PBEsol+DMFT predicts that wurtz-stannite Cu2MnSiSe4 has a largest screened d-shell local moment in the paramagnetic phase of 4.806 Bohr magnetons and a max. d-shell μ_inst of 4.827 Bohr magnetons. PBEsol+DMFT predicts that the (0001) face of Co-Pt-Al compound CoPt2Al4 (R-3m, no. 166) (thickness t = 6.8 Å) has a largest screened d-shell local moment in the paramagnetic phase of 0.078 Bohr magnetons, a max. d-shell μ_inst of 1.363 Bohr magnetons and a mass enhancement factor of 1.127. PBEsol+DMFT predicts that a Ru-for-Co substitution (4-fold site) in YCo2P2 (yttrium cobalt phosphide) (P4/nmm, no. 129) (on 1 of 16 sublattice sites) has a largest screened d-shell local moment in the paramagnetic phase of 0.312 Bohr magnetons and a max. d-shell μ_inst of 1.454 Bohr magnetons. PBEsol+DMFT gives the (010) face of sigma-Ni2P2O7 (thickness t = 14.7 Å) (remark: not the ground state) a largest screened d-shell local moment in the paramagnetic phase of 1.915 Bohr magnetons and a max. d-shell μ_inst of 1.937 Bohr magnetons. PBEsol+DMFT gives the (001) face of NaRuPb2O6 (sodium ruthenium lead oxide) (P21/c, no. 14) (thickness t = 4.0 Å) a largest screened d-shell local moment in the paramagnetic phase of 0.643 Bohr magnetons and a max. d-shell μ_inst of 1.730 Bohr magnetons. PBEsol+DMFT predicts that the Mn-Fe-Co compound MnFe2Co2 (Fmmm, no. 69) has a largest screened d-shell local moment in the paramagnetic phase of 2.866 Bohr magnetons and a max. d-shell μ_inst of 3.247 Bohr magnetons. PBEsol+DMFT predicts that the (110) surface of VMnAl2 (F-43m) (12.4 Å film) has a largest screened d-shell local moment in the paramagnetic phase of 1.943 Bohr magnetons, a max. d-shell μ_inst of 2.689 Bohr magnetons and a mass enhancement factor of 2.586. PBEsol+DMFT gives the (001) face of CrGe2 (chromium germanide) (Pnma, no. 62) (thickness t = 4.1 Å) a largest screened d-shell local moment in the paramagnetic phase of 3.595 Bohr magnetons and a max. d-shell μ_inst of 3.809 Bohr magnetons. PBEsol+DMFT gives the (100) face of Sr-Nb-Ir compound SrNbIr (P4/nmm, no. 129) (thickness t = 4.5 Å) a largest screened d-shell local moment in the paramagnetic phase of 0.490 Bohr magnetons, a max. d-shell μ_inst of 1.818 Bohr magnetons and a mass enhancement factor of 1.253. PBEsol+DMFT gives CsCuF3 (cesium copper fluoride) (P4/mbm, no. 127) a largest screened d-shell local moment in the paramagnetic phase of 0.963 Bohr magnetons and a max. d-shell μ_inst of 0.985 Bohr magnetons. PBEsol+DMFT predicts that the (110) face of Ru-Sn compound RuSn (Pm-3m, no. 221) (thickness t = 4.5 Å) has a largest screened d-shell local moment in the paramagnetic phase of 0.357 Bohr magnetons, a max. d-shell μ_inst of 1.536 Bohr magnetons and a mass enhancement factor of 1.446. PBEsol+DMFT predicts that the Ta-Rh compound Ta5Rh (P4/mmm, no. 123) has a largest screened d-shell local moment in the paramagnetic phase of 0.042 Bohr magnetons, a max. d-shell μ_inst of 1.257 Bohr magnetons and a mass enhancement factor of 1.013. PBEsol+DMFT predicts that VAu7Cu8 (I4/mmm) (middle pair) has a largest screened d-shell local moment in the paramagnetic phase of 2.944 Bohr magnetons and a max. d-shell μ_inst of 3.223 Bohr magnetons. PBEsol+DMFT gives YCu3O4 (yttrium copper oxide) (Pm-3n, no. 223) a largest screened d-shell local moment in the paramagnetic phase of 0.163 Bohr magnetons and a max. d-shell μ_inst of 0.661 Bohr magnetons. PBEsol+DMFT predicts that a S-for-N substitution (next to 6 Ti) in Ti2V2AlN3 (titanium vanadium aluminum nitride) (P63/mmc, no. 194) (dopant: S, 16.7%) has a largest screened d-shell local moment in the paramagnetic phase of 0.458 Bohr magnetons and a max. d-shell μ_inst of 1.920 Bohr magnetons. PBEsol+DMFT gives a Cu-for-Ir substitution in Hf-Mn-Ir compound Hf2MnIr (Fm-3m, no. 225) (on 1 of 8 sublattice sites) a largest screened d-shell local moment in the paramagnetic phase of 0.224 Bohr magnetons and a max. d-shell μ_inst of 1.751 Bohr magnetons. PBEsol+DMFT gives Cu substituting for Mn in Cs2MnSnTe4 (P-1) (1 in 4) a largest screened d-shell local moment in the paramagnetic phase of 4.801 Bohr magnetons and a max. d-shell μ_inst of 4.822 Bohr magnetons. PBEsol+DMFT gives a Ga-for-Fe substitution in SrFe2OS2 (Pmmn, no. 59) (dopant: Ga, 12.5%) (remark: not the ground state) a largest screened d-shell local moment in the paramagnetic phase of 3.321 Bohr magnetons and a max. d-shell μ_inst of 3.401 Bohr magnetons. PBEsol+DMFT predicts that the (001) surface of Ti2CrCN2 (Immm) (13.3 Å film) has a largest screened d-shell local moment in the paramagnetic phase of 2.204 Bohr magnetons and a max. d-shell μ_inst of 2.668 Bohr magnetons. PBEsol+DMFT predicts that TaRuO4 (I41md) has a largest screened d-shell local moment in the paramagnetic phase of 0.806 Bohr magnetons and a max. d-shell μ_inst of 1.440 Bohr magnetons. PBEsol+DMFT predicts that the V-Cr-Pd compound V5CrPd2 (P-4m2, no. 115) has a largest screened d-shell local moment in the paramagnetic phase of 0.998 Bohr magnetons, a max. d-shell μ_inst of 2.301 Bohr magnetons and a mass enhancement factor of 1.523. PBEsol+DMFT predicts that a sheet of NiI3 (nickel iodide) (R-3, no. 148) (1-layer) has a largest screened d-shell local moment in the paramagnetic phase of 0.549 Bohr magnetons, a max. d-shell μ_inst of 1.112 Bohr magnetons and a mass enhancement factor of 1.595. PBEsol+DMFT gives the Mn-Pt-Sn compound Mn2Pt9Sn (P4/mmm, no. 123) a largest screened d-shell local moment in the paramagnetic phase of 3.958 Bohr magnetons and a max. d-shell μ_inst of 4.059 Bohr magnetons. PBEsol+DMFT gives a neutral Sn interstitial in TiSnSe2Te2 (P2/m) (24-atom cell) a largest screened d-shell local moment in the paramagnetic phase of 0.129 Bohr magnetons and a max. d-shell μ_inst of 1.513 Bohr magnetons. PBEsol+DMFT predicts that BaCaNi2Si2 (barium calcium nickel silicide) (P4mm, no. 99) has a largest screened d-shell local moment in the paramagnetic phase of 0.062 Bohr magnetons and a max. d-shell μ_inst of 0.970 Bohr magnetons. PBEsol+DMFT predicts that the (001) face of Co-Pt-Ni compound Co3PtNi2 (I41/amd, no. 141) (thickness t = 21.0 Å) has a largest screened d-shell local moment in the paramagnetic phase of 1.752 Bohr magnetons and a max. d-shell μ_inst of 1.924 Bohr magnetons. PBEsol+DMFT predicts that VMnIrNi (Pmmm) has a largest screened d-shell local moment in the paramagnetic phase of 2.257 Bohr magnetons and a max. d-shell μ_inst of 2.879 Bohr magnetons. PBEsol+DMFT predicts that the (10-10) face of Ti6Ga2As (titanium gallium arsenide) (P-62m, no. 189) (thickness t = 12.1 Å) has a largest screened d-shell local moment in the paramagnetic phase of 0.622 Bohr magnetons, a max. d-shell μ_inst of 1.758 Bohr magnetons and a mass enhancement factor of 1.358. PBEsol+DMFT gives a Fe-for-Al substitution in sodalite-type Ca4Al6O13 (on 1 of 12 sublattice sites) a largest screened d-shell local moment in the paramagnetic phase of 4.679 Bohr magnetons and a max. d-shell μ_inst of 4.708 Bohr magnetons. PBEsol+DMFT predicts that Hf2Ti3VN6 (Pm) has a largest screened d-shell local moment in the paramagnetic phase of 2.097 Bohr magnetons and a max. d-shell μ_inst of 2.513 Bohr magnetons. PBEsol+DMFT predicts that a Sn-for-Sb substitution (4-fold site) in Ru9Zn7Sb8 (ruthenium zinc antimonide) (Fm-3m, no. 225) (on 1 of 8 sublattice sites) has a largest screened d-shell local moment in the paramagnetic phase of 0.152 Bohr magnetons and a max. d-shell μ_inst of 1.416 Bohr magnetons. PBEsol+DMFT gives the (10-10) surface of MnSe (P63mc) (10.8 Å film) (remark: not the ground state) a largest screened d-shell local moment in the paramagnetic phase of 4.833 Bohr magnetons and a max. d-shell μ_inst of 4.850 Bohr magnetons.